Calculated properties

Y4Zn3Al (Pmmm), Hf substituting for Y (next to 2 Al and 6 Zn), 1 in 16 by DFT (PBEsol) → substitution energy 0.6 eV